PBEsol on HSE06 geometries predicts that the (Sc_Al–Nᵢ) defect complex in wurtzite AlN (#186) (charge +2, spin 1/2, about Cs symmetry, nucleus: N with 4 Al at 1.83 to 1.91 Å, 2.91 Å from the atom with the most spin, mean of 2 alike) has an isotropic ¹⁴N hyperfine coupling a of 2.27 MHz, an axial ¹⁴N hyperfine coupling b (A∥ = a + 2b) of 0.75 MHz, a quadrupole coupling eQVzz/h of ¹⁴N of 0.26 MHz and a net spin on the atom (in its Voronoi cell) of 0.013 electrons.